Within HISS, a C vacancy near the interface of nitrided SiO2 on the polar faces of 4H-SiC (5.8 Å into the 4H-SiC from interface 2, the C face, (000-1), of 4H-SiC against nitrided SiO2, at a site bonded to 4 Si) (remark: one site in one model; shallow levels aren't counted) is found to have a stable charge with the Fermi level at the VBM of 4H-SiC of 2 e and a stable charge with the Fermi level at the CBM of 4H-SiC of -2 e.